Calculated properties

When ZrSnS$_{4}$ (P2/m) is calculated with PBE+D3(BJ), the formation enthalpy is -1.05 eV per atom. When an ordered W$_{0.5}$Mo$_{0.5}$Ge$_{0.5}$Si$_{1.5}$(010) slab (Amm2) (9.2 Å thick film) is calculated with DFT-r2SCAN (remark: doubtful), the electronic DOS in a window of about ±0.2 eV centered on the Fermi energy is 0.448 states/eV per atom. When a delta-Ni$_{2}$Al$_{3}$(0001) slab (9.8 Å thick film) is calculated with DFT-PBE, the surface energy per unit area is 1.69 J/m^2. We ran PET-MAD-S 1.6 (machine-learned potential) on a WPb$_{2}$(0001) slab (P6$_{2}$22) (12.6 Å thick film) and found that its surface energy per unit area is 0.46 J/m^2.